Simulation summary

compound & case & theory & mean Bader charge of Ga [e] & mean Bader charge of Li [e] & mean Bader charge of Nb [e] & mean Bader charge of N [e] \\
\hline
lithium and niobium co-doped GaN, hexagonal BN-like polymorph with planarity enforced, 4.17% and 4.17% of cation sites respectively & fully relaxed, single Ga$_{44}$Li$_{2}$Nb$_{2}$N$_{48}$ SQS & r2SCAN+rVV10 & 1.70 & 0.88 & 2.41 & -1.70 \\